DFT results

Calculations on the reaction O-GaEt2* + H → O-GaEt(CH2CH2)* + H2 (hydrogen abstraction by a radical; following O-H* + GaEt3 → O-GaEt2* + C2H6; the grafted Ga is bonded to one O and one OH of the surface) on α-cristobalite SiO₂(101) at a hydroxyl coverage of 4.9 nm⁻² (one OH per silanol Si) (1.63 nm² surface cell) with rev-vdW-DF2//r²SCAN+rVV10 (remark: not checked against measurements) yield a forward barrier from the adsorbed state of 0.03 eV, a saddle-point energy relative to the reactant asymptote of 0.01 eV, a backward activation energy from the adsorbed product complex of 0.46 eV and an effective barrier with desorption included (largest climb from any state to a later one along the reaction path) of 0.03 eV.